Calculated properties

formula & symmetry & functional & density [g/cm³] & energy above competing phases [meV/atom] & cohesive energy [eV/atom] & states at Fermi level [per eV per atom] \\
\hline
orthorhombic Ba2HgBi2 & Immm & r²SCAN+rVV10 & 7.68 & 70 & 2.92 & 0.04 \\